First-principles data

Task: estimate the PET-MAD-S 1.6 (machine-learned potential) result for Ti$_{5}$HfCN$_{5}$ (Cm, No. 8).
Answer: bulk modulus 248 GPa

Q: What does PET-OMat-S+D3(BJ) (machine-learned potential) give for Cu$_{2}$BiSbS$_{4}$ (P2$_{1}$/m, No. 11)?
A: The bulk modulus is 62 GPa.

Q: What does PET-OMat-S (machine-learned potential) give for InGaNAs (P3m1)?
A: The bulk modulus is 79 GPa.

Q: What does PET-OMat-S (machine-learned potential) give for MnFe$_{2}$PtNi$_{8}$ (Pmm2, No. 25)?
A: The bulk modulus is 169 GPa.